When AlMe2Cl adsorbed on α-cristobalite SiO2(101) with 4.9 Si-H per nm² (coverage 0.61 per nm², intact) is calculated with RPBE-D3//r2SCAN+rVV10 (remark: not checked against measurements), the adsorption energy (against half a free [AlMe2Cl]2 molecule) is 0.04 eV.